First-principles data

Calculations on Ga2Se2S (space group Cc) with r2SCAN yield an average Bader volume of Ga of 13.9 Å3, an average Bader volume of Se of 31.8 Å3 and an average Bader volume of S of 28.5 Å3.